First-principles data

## TiN(111) slab capped by a complete O plane in place of the next N plane, with one O–H bond per three capping O atoms, C atom (in C4H8O; bonded to H, C and O, and to O of the surface) of reacted butanal (turned into C4H9O2 (with OH from the slab, on Ti)), coverage 1.08 per nm²
r2SCAN on r2SCAN+rVV10 geometries results
remark: an idealized termination; other products may be lower
Bader charge of C (ground state): 0.93 e
Bader charge of C (with the core hole, counting its charge): -0.13 e
adsorbate's gain of Bader electrons with the core hole (which overstates the charge transfer): 0.92

## InGaZnO4 (P2/m), Re on Ga's site, with its cations ordered, net spin 1 μB at charge +3 and 2 μB at charge +2
DD-r2SCAN results
remark: such barriers missed their lab check, and real ones can be far lower
Marcus capture barrier (electron capture at charge +3): 0.53 eV
Marcus capture barrier (hole capture at charge +2): 0.05 eV

## the aqueous equilibrium [Ti(OH)(H2O)5]²⁺ ⇌ [Ti(OH)2(H2O)4]⁺ + H⁺
ωB97M-V/SMD//B3LYP-D4 with 12 explicit outer waters results
remark: this method missed its lab check; the method's mean absolute error on like measurements is 1.6 log units
pKa at 25 °C: 3.9
standard Gibbs energy of reaction at 25 °C: 22.4 kJ/mol

## 2H-AlN, complex formed by aluminum-site magnesium and aluminum-site boron (MgAl–BAl), in its lowest form at each charge
HSE06 hybrid DFT results
remark: not checked against measurements
relaxation volume (charge 0): 0.5 Å³
slope of the formation energy with tensile biaxial strain in the (001) plane (charge 0): -47 meV/%
slope of the formation energy with tensile strain under uniaxial stress along [100] (charge 0, minimum over orientations): -48 meV/%
slope of the formation energy with tensile strain under uniaxial stress along [100] (charge 0, maximum over orientations): 46 meV/%

## free-standing (101) slab of tetragonal (P42/nmc) ZrO2 with 8 cation layers, indexed on a 3.6 × 3.6 × 5.2 Å cell, with 4 × (O replaced by 2 F) on each face per 45 Å² cell
r2SCAN+rVV10 results
remark: not checked against measurements; it may have no barrier to the lower form; only metastable; the k-mesh can miss a band edge
ionisation energy (face with the higher vacuum level): 9.21 eV
ionisation energy (face with the lower vacuum level): 9.18 eV
electron affinity (face with the higher vacuum level): 4.77 eV
electron affinity (face with the lower vacuum level): 4.74 eV
calculated band gap (counting any surface states): 4.4 eV

## otherwise H-terminated Si(001)-(2×1), reaction H* + Cl* → HCl(g) (recombinative desorption) at neighbouring atoms of two dimers in one row (Si-H and Ge-Cl), 2.36 nm² cell
transition-state theory on r2SCAN+rVV10 results
remark: this method missed its lab check on barriers; a lower path may exist; the saddle may be that of another motion
log10 of the rate constant of crossing the barrier in s⁻¹ (400 °C): -5.4
log10 of the rate constant of crossing the barrier in s⁻¹ (600 °C): -0.8
log10 of the rate constant of crossing the barrier in s⁻¹ (800 °C): 2.1
log10 of the rate constant of crossing the barrier in s⁻¹ (1000 °C): 4.1

## third transition state in the aqueous cleavage of the Si-N bond of Si(NHSiH3)2(NH2)-NH2 (a cluster model of silicon nitride) by water (helped by H2PO4⁻), 3 further explicit waters, etchant at 1 mol/L, associative path; at this point: Si-O forms
B3LYP-D4/C-PCM results
Si-N distance (bond to the leaving group): 1.939 Å
magnitude of the imaginary frequency: 91 cm-1
Si-O distance (forming bond): 2.570 Å
angle between the forming bond and the bond to the leaving group: 77 degrees

## gaseous InMe(SMe), name: (methanethiolato)(methyl)indium
ωB97M-V//ωB97X-D3(BJ) results
change in the cation's energy on relaxing from the neutral's geometry: -0.97 eV
change in the anion's energy on relaxing from the neutral's geometry: -0.44 eV

## amorphous In-Ga-Zn-O (In:Ga:Zn = 3:1:2), O atom (bonded to 4 In; 2.38 Å from the defect) at an O vacancy holding one H (charge +1; as H on metal; the missing O was bonded to 3 In and 1 Zn; nearest metals Zn at 1.7 Å, In at 2.2 Å, In at 2.5 Å, In at 2.6 Å and In at 3.4 Å)
HSE06 on r2SCAN geometries results
remark: such values missed their lab check; a learned potential made the glass; includes a lasting rearrangement of the glass
quadrupole coupling C_Q of ¹⁷O: 1.03 MHz

## gas-phase dissociation GeMe3I⁺ → GeMe3 + I⁺
ωB97M-V//ωB97X-D3(BJ) results
remark: not checked against measurements
dissociation energy at 0 K: 4.82 eV

## rearranged form of amorphous Si3N4 with NH2 and NH, one impact of a neutral 15 eV Ar atom, incident along the normal, on a line that passes 1.12 Å from N 4.2 Å below the top and 0.41 Å from Si 5.2 Å below the top, slab at 0 K
r2SCAN molecular dynamics results
remark: not checked against measurements; the total energy wasn't well conserved; one trajectory, not a mean; a learned potential made the glass
kinetic energy of the reflected Ar: 2.84 eV
share of its energy that the reflected Ar keeps: 18.9 %

## a-Al2O3 with OH coverage of 7.2 nm⁻², Zr atom (bonded to 4 Cl, and to 3 O of the surface) of intact adsorbed ZrCl4, coverage 0.90 per nm²
PBEsol ΔSCF on r2SCAN+rVV10 geometries results
remark: not checked against measurements; one small patch, and a learned potential made the glass; the surface is metastable, as it has a lower form; a bond of the surface opens; less sure for a transition metal in a compound
core-level Zr 3d5/2 binding-energy shift (relative to Zr bonded to 4 Cl in gaseous ZrCl4): -1.96 eV